DFT results

Formula	Symmetry	Case	Theory	Remark	Result
LaCoSi3	I4mm	r2SCAN structure	r2SCAN	-	product ρλ of resistivity and mean free path (constant mean free path, along a) 17.3 ×10⁻¹⁶ Ω m²; product ρλ of resistivity and mean free path (constant mean free path, along c) 19.0 ×10⁻¹⁶ Ω m²; product ρλ of resistivity and mean free path (constant mean free path, from the conductivity's mean over directions) 17.8 ×10⁻¹⁶ Ω m²
La7Rh3	P63mc, no. 186	DFT-r2SCAN optimised crystal structure	r2SCAN with spin–orbit coupling	-	product ρλ of resistivity and mean free path (constant mean free path, along a) 35.6 ×10⁻¹⁶ Ω m²; product ρλ of resistivity and mean free path (constant mean free path, along c) 22.8 ×10⁻¹⁶ Ω m²; product ρλ of resistivity and mean free path (constant mean free path, from the conductivity's mean over directions) 30.0 ×10⁻¹⁶ Ω m²
Sc2Pd	Fd-3m, no. 227	DFT-r2SCAN optimised crystal structure	r2SCAN with spin–orbit coupling	it has a gap, or nearly one, in some functional, so may be no metal	product ρλ of resistivity and mean free path (constant mean free path) 62.6 ×10⁻¹⁶ Ω m²
ZrAu3	Pmmn, no. 59	a < b setting	PBEsol	not checked against measurements	product ρλ of resistivity and mean free path (constant mean free path, along a) 17.3 ×10⁻¹⁶ Ω m²; product ρλ of resistivity and mean free path (constant mean free path, along b) 9.13 ×10⁻¹⁶ Ω m²; product ρλ of resistivity and mean free path (constant mean free path, along c) 20.5 ×10⁻¹⁶ Ω m²; product ρλ of resistivity and mean free path (constant mean free path, averaged over directions) 13.9 ×10⁻¹⁶ Ω m²
Rh2P	Fm-3m	r2SCAN structure	PBEsol	-	product ρλ of resistivity and mean free path (constant mean free path) 9.60 ×10⁻¹⁶ Ω m²
Al3Ir	P63/mmc	r2SCAN structure	r2SCAN	-	product ρλ of resistivity and mean free path (constant mean free path, along a) 34.6 ×10⁻¹⁶ Ω m²; product ρλ of resistivity and mean free path (constant mean free path, along c) 19.7 ×10⁻¹⁶ Ω m²; product ρλ of resistivity and mean free path (constant mean free path, from the conductivity's mean over directions) 27.6 ×10⁻¹⁶ Ω m²
L12 ZrPt3	Pm-3m, no. 221	DFT-r2SCAN optimised crystal structure	HSE06	-	product ρλ of resistivity and mean free path (constant mean free path) 74.6 ×10⁻¹⁶ Ω m²
LaPdPb	P-62m, no. 189	DFT-r2SCAN optimised crystal structure	r2SCAN	-	product ρλ of resistivity and mean free path (constant mean free path, along a) 60.8 ×10⁻¹⁶ Ω m²; product ρλ of resistivity and mean free path (constant mean free path, along c) 25.1 ×10⁻¹⁶ Ω m²; product ρλ of resistivity and mean free path (constant mean free path, from the conductivity's mean over directions) 41.2 ×10⁻¹⁶ Ω m²
LaNi	Cmcm, no. 63	r2SCAN-relaxed structure, a < c < b	LAK	-	product ρλ of resistivity and mean free path (constant mean free path, along a) 11.2 ×10⁻¹⁶ Ω m²; product ρλ of resistivity and mean free path (constant mean free path, along b) 20.7 ×10⁻¹⁶ Ω m²; product ρλ of resistivity and mean free path (constant mean free path, along c) 8.71 ×10⁻¹⁶ Ω m²; product ρλ of resistivity and mean free path (constant mean free path, from the conductivity's mean over directions) 11.9 ×10⁻¹⁶ Ω m²
LaIrP	I41md	r2SCAN structure	r2SCAN with spin–orbit coupling	-	product ρλ of resistivity and mean free path (constant mean free path, along a) 18.7 ×10⁻¹⁶ Ω m²; product ρλ of resistivity and mean free path (constant mean free path, along c) 25.8 ×10⁻¹⁶ Ω m²; product ρλ of resistivity and mean free path (constant mean free path, from the conductivity's mean over directions) 20.6 ×10⁻¹⁶ Ω m²
YAu3	Pmmn, no. 59	r2SCAN-relaxed structure, a < c < b	PBEsol	-	product ρλ of resistivity and mean free path (constant mean free path, along a) 16.5 ×10⁻¹⁶ Ω m²; product ρλ of resistivity and mean free path (constant mean free path, along b) 13.7 ×10⁻¹⁶ Ω m²; product ρλ of resistivity and mean free path (constant mean free path, along c) 19.6 ×10⁻¹⁶ Ω m²; product ρλ of resistivity and mean free path (constant mean free path, from the conductivity's mean over directions) 16.2 ×10⁻¹⁶ Ω m²
LaRhGe3	I4mm, no. 107	DFT-r2SCAN optimised crystal structure	PBEsol	-	product ρλ of resistivity and mean free path (constant mean free path, along a) 19.9 ×10⁻¹⁶ Ω m²; product ρλ of resistivity and mean free path (constant mean free path, along c) 18.4 ×10⁻¹⁶ Ω m²; product ρλ of resistivity and mean free path (constant mean free path, from the conductivity's mean over directions) 19.4 ×10⁻¹⁶ Ω m²
Pd3P	Pnma, no. 62	r2SCAN-optimized geometry with lattice parameters c < a < b	r2SCAN with spin–orbit coupling	-	product ρλ of resistivity and mean free path (constant mean free path, along a) 17.2 ×10⁻¹⁶ Ω m²; product ρλ of resistivity and mean free path (constant mean free path, along b) 20.2 ×10⁻¹⁶ Ω m²; product ρλ of resistivity and mean free path (constant mean free path, along c) 17.3 ×10⁻¹⁶ Ω m²; product ρλ of resistivity and mean free path (constant mean free path, from the conductivity's mean over directions) 18.1 ×10⁻¹⁶ Ω m²
La2BiO2	I4/mmm, no. 139	DFT-r2SCAN optimised crystal structure	HSE06	-	product ρλ of resistivity and mean free path (constant mean free path, along a) 19.3 ×10⁻¹⁶ Ω m²; product ρλ of resistivity and mean free path (constant mean free path, along c) 21000 ×10⁻¹⁶ Ω m²; product ρλ of resistivity and mean free path (constant mean free path, from the conductivity's mean over directions) 29.0 ×10⁻¹⁶ Ω m²
Nb3Te4	P63/m, no. 176	DFT-r2SCAN optimised crystal structure	PBEsol	without dispersion, so weakly bound layers or chains may lie too far apart	product ρλ of resistivity and mean free path (constant mean free path, along a) 228 ×10⁻¹⁶ Ω m²; product ρλ of resistivity and mean free path (constant mean free path, along c) 18.0 ×10⁻¹⁶ Ω m²; product ρλ of resistivity and mean free path (constant mean free path, from the conductivity's mean over directions) 46.7 ×10⁻¹⁶ Ω m²
Ti2Sn3	Cmce	r2SCAN structure, axes a < c < b	PBEsol	-	product ρλ of resistivity and mean free path (constant mean free path, along a) 31.8 ×10⁻¹⁶ Ω m²; product ρλ of resistivity and mean free path (constant mean free path, along b) 56.8 ×10⁻¹⁶ Ω m²; product ρλ of resistivity and mean free path (constant mean free path, along c) 24.9 ×10⁻¹⁶ Ω m²; product ρλ of resistivity and mean free path (constant mean free path, from the conductivity's mean over directions) 33.6 ×10⁻¹⁶ Ω m²
L12 Pt3Ga	Pm-3m, no. 221	DFT-r2SCAN optimised crystal structure	r2SCAN	the lattice has imaginary phonons at 295 K in one or more functionals	product ρλ of resistivity and mean free path (constant mean free path) 11.2 ×10⁻¹⁶ Ω m²
Cr3Si-type Nb3Os	-	DFT-r2SCAN optimised crystal structure	HSE06	-	product ρλ of resistivity and mean free path (constant mean free path) 10.9 ×10⁻¹⁶ Ω m²
D022 Al3V	I4/mmm	D022 structure	r2SCAN with spin–orbit coupling	not checked against measurements	product ρλ of resistivity and mean free path (constant mean free path, along a) 115 ×10⁻¹⁶ Ω m²; product ρλ of resistivity and mean free path (constant mean free path, along c) 68.0 ×10⁻¹⁶ Ω m²; product ρλ of resistivity and mean free path (constant mean free path, averaged over directions) 93.3 ×10⁻¹⁶ Ω m²
La5Pb3As	P63/mcm, no. 193	DFT-r2SCAN optimised crystal structure	PBEsol	its Fermi surface is small, so slight doping could change this greatly	product ρλ of resistivity and mean free path (constant mean free path, along a) 229 ×10⁻¹⁶ Ω m²; product ρλ of resistivity and mean free path (constant mean free path, along c) 121 ×10⁻¹⁶ Ω m²; product ρλ of resistivity and mean free path (constant mean free path, from the conductivity's mean over directions) 177 ×10⁻¹⁶ Ω m²
YPdZn	P-62m	r2SCAN structure	HSE06	-	product ρλ of resistivity and mean free path (constant mean free path, along a) 21.2 ×10⁻¹⁶ Ω m²; product ρλ of resistivity and mean free path (constant mean free path, along c) 9.18 ×10⁻¹⁶ Ω m²; product ρλ of resistivity and mean free path (constant mean free path, from the conductivity's mean over directions) 14.8 ×10⁻¹⁶ Ω m²
L12 MgAg3	-	-	TASK	not checked against measurements	product ρλ of resistivity and mean free path (constant mean free path) 8.69 ×10⁻¹⁶ Ω m²
α-Ti	-	-	LAK	not checked against measurements; the lattice has imaginary phonons at 295 K in one or more functionals	product ρλ of resistivity and mean free path (constant mean free path, along a) 13.2 ×10⁻¹⁶ Ω m²; product ρλ of resistivity and mean free path (constant mean free path, along c) 10.8 ×10⁻¹⁶ Ω m²; product ρλ of resistivity and mean free path (constant mean free path, averaged over directions) 12.3 ×10⁻¹⁶ Ω m²
TiIr	P4/mmm, no. 123	DFT-r2SCAN optimised crystal structure	LAK	the lattice has imaginary phonons at 295 K in one or more functionals	product ρλ of resistivity and mean free path (constant mean free path, along a) 9.02 ×10⁻¹⁶ Ω m²; product ρλ of resistivity and mean free path (constant mean free path, along c) 5.42 ×10⁻¹⁶ Ω m²; product ρλ of resistivity and mean free path (constant mean free path, from the conductivity's mean over directions) 7.39 ×10⁻¹⁶ Ω m²
NaCl-type YBi	-	DFT-r2SCAN optimised crystal structure	LAK	without dispersion, so weakly bound layers or chains may lie too far apart	product ρλ of resistivity and mean free path (constant mean free path) 67.5 ×10⁻¹⁶ Ω m²
YMgGa	P-62m, no. 189	DFT-r2SCAN optimised crystal structure	r2SCAN with spin–orbit coupling	-	product ρλ of resistivity and mean free path (constant mean free path, along a) 175 ×10⁻¹⁶ Ω m²; product ρλ of resistivity and mean free path (constant mean free path, along c) 58.6 ×10⁻¹⁶ Ω m²; product ρλ of resistivity and mean free path (constant mean free path, from the conductivity's mean over directions) 105 ×10⁻¹⁶ Ω m²
B2 ScAg	Pm-3m	-	RPBE	not checked against measurements	product ρλ of resistivity and mean free path (constant mean free path) 10.7 ×10⁻¹⁶ Ω m²
D022 Al3Ti	-	Al3Ti-type structure	PBEsol	not checked against measurements	product ρλ of resistivity and mean free path (constant mean free path, along a) 14.0 ×10⁻¹⁶ Ω m²; product ρλ of resistivity and mean free path (constant mean free path, along c) 15.1 ×10⁻¹⁶ Ω m²; product ρλ of resistivity and mean free path (constant mean free path, averaged over directions) 14.4 ×10⁻¹⁶ Ω m²
LaPt2B2C	I4/mmm	r2SCAN structure	r2SCAN	-	product ρλ of resistivity and mean free path (constant mean free path, along a) 14.1 ×10⁻¹⁶ Ω m²; product ρλ of resistivity and mean free path (constant mean free path, along c) 11.0 ×10⁻¹⁶ Ω m²; product ρλ of resistivity and mean free path (constant mean free path, from the conductivity's mean over directions) 12.9 ×10⁻¹⁶ Ω m²
Ba2PdP3	P21/c, no. 14	r2SCAN-relaxed structure, a < b < c	HSE06	without dispersion, so weakly bound layers or chains may lie too far apart	product ρλ of resistivity and mean free path (constant mean free path, from the conductivity's mean over directions) 50.5 ×10⁻¹⁶ Ω m²
BaIrGe3	I4mm, no. 107	DFT-r2SCAN optimised crystal structure	LAK	-	product ρλ of resistivity and mean free path (constant mean free path, along a) 24.7 ×10⁻¹⁶ Ω m²; product ρλ of resistivity and mean free path (constant mean free path, along c) 15.6 ×10⁻¹⁶ Ω m²; product ρλ of resistivity and mean free path (constant mean free path, from the conductivity's mean over directions) 20.6 ×10⁻¹⁶ Ω m²
YCoGa5	P4/mmm, no. 123	DFT-r2SCAN optimised crystal structure	PBEsol	-	product ρλ of resistivity and mean free path (constant mean free path, along a) 13.7 ×10⁻¹⁶ Ω m²; product ρλ of resistivity and mean free path (constant mean free path, along c) 24.5 ×10⁻¹⁶ Ω m²; product ρλ of resistivity and mean free path (constant mean free path, from the conductivity's mean over directions) 16.1 ×10⁻¹⁶ Ω m²